Simulation summary

Within r2SCAN+U, KFeF4 [Pnma] is found to have a magnetic moment of 0.00 μB per atom.
FeCoAlGe [P4mm] was studied in r2SCAN, where its magnetic moment equals 0.09 μB per atom.
Ni6ZnAl [P-6m2] was studied in r2SCAN, where its magnetic moment equals 0.30 μB per atom.
Within r2SCAN, CrPd2Pt5 [I4/mmm] is found to have a magnetic moment of 0.00 μB per atom.
TaNbCrFe [P4mm] was studied in r2SCAN, where its magnetic moment equals 0.27 μB per atom.
CrRhPt2 [I-4m2] was studied in r2SCAN, where its magnetic moment equals 0.00 μB per atom.
Within r2SCAN, Cr3P [I-4] is found to have a magnetic moment of 0.00 μB per atom.
Pb2U3S8 [C2/m] was studied in r2SCAN+rVV10, where its magnetic moment equals 0.46 μB per atom.